First-principles data

formula	space group	system	measured	theory	result
Al2PAs	Cm	-	-	r2SCAN	density 3.067 g/cm³; mean distance to the nearest neighbour 2.399 Å; lattice constant a 17.16 Å; lattice constant b 3.942 Å; lattice constant c 7.886 Å; β of the conventional cell 103.3 °
HfZr3N4	P-3m1	P-3m1 order with 12% unlike pairs	-	PBE	density 8.774 g/cm³; mean distance to the nearest neighbour 2.286 Å; lattice constant a 3.182 Å; lattice constant c 21.94 Å
Cu3 Ru1	R-3m, No. 166	-	-	PBE	density 9.648 g/cm³; mean distance to the nearest neighbour 2.573 Å; lattice constant a 2.611 Å; lattice constant c 25.52 Å; mean distance from the Ru site to its 12 nearest neighbours 2.632 Å
gray As	R-3m	at 2 GPa, started as R-3m	As (trigonal, R-3m) at ambient pressure: density = 5.7 g/cm³ (298 K)	PBE+D3(BJ)	density 6.165 g/cm³; mean distance to the nearest neighbour 2.528 Å; shortest distance from As to another atom 2.528 Å